Computed values

| crystal | space group | method | result |
|---|---|---|---|
| ZrTi5Co4 | P4/mmm | r2SCAN + SOC | magnetic anisotropy constant -0.045 MJ/m³; magnetic anisotropy energy -0.010 meV per magnetic atom; spin magnetisation 0.27 T |
| V11FeB8 | P2/m | DFT-r2SCAN | electrons per atom (filled shells, V 3d) 3.9; band centre from the Fermi level (filled shells, V 3d) -2.15 eV; electrons per atom (filled shells, Fe 3d) 6.7; band centre from the Fermi level (filled shells, Fe 3d) -2.62 eV; electrons per atom (filled shells, B 2p) 2.7; band centre from the Fermi level (filled shells, B 2p) -3.78 eV |
| C8H4CuN4NiS4 | P42/mmc | r2SCAN+rVV10 | mean Bader basin volume (Cu) 11.0 Å³; mean Bader basin volume (Ni) 15.5 Å³; mean Bader basin volume (C) 9.6 Å³; mean Bader basin volume (N) 12.5 Å³; mean Bader basin volume (H) 5.8 Å³; mean Bader basin volume (S) 26.8 Å³ |
| YMg4Cu2 | Cmmm | DFT-r2SCAN | plasma frequency 6.18 eV; rms Fermi velocity 7.75 ×10⁵ m/s; resistivity times mean free path 10.4 ×10⁻¹⁶ Ω m²; lowest plasma frequency 5.63 eV; highest plasma frequency 6.46 eV; resistivity times mean free path along best axis 9.62 ×10⁻¹⁶ Ω m² |
| K2ScUSe4 | P2/m | r2SCAN+rVV10 | nearest neighbours (Sc–Se) 2.76 Å; nearest neighbours (U–Se) 2.92 Å; nearest neighbours (K–Se) 3.21 Å |
| LaPd2Al3 | P6/mmm | DFT-r2SCAN | quadrupole coupling size (Al) 5.69 MHz; highest NQR line (Al) 1.71 MHz |
| Ba3P2 (barium phosphide) | Ia-3 | r2SCAN+rVV10 | mean electron mass 0.34 electron masses |
| GaVBr4 | C2/m | DFT-HSE06 | theoretical least direct gap 1.05 eV |
| Zr2Cu2GeSiAs2 | P-4m2 | DFT-r2SCAN | wavelength (dip in reflectance) 400 nm; reflectance (dip in reflectance) 44 % |
| SrTe2 | C2/c | DFT-HSE06 | theoretical least direct gap 0.81 eV; theoretical band gap with spin-orbit coupling 0.65 eV; theoretical least direct gap with spin-orbit coupling 0.70 eV |
| K2CoPd2O6 | C2/m | DFT-HSE06 | theoretical least direct gap 2.25 eV |
| Bi2Pd2O7 | Fd-3m | DFT-HSE06 | theoretical band gap 1.6 eV |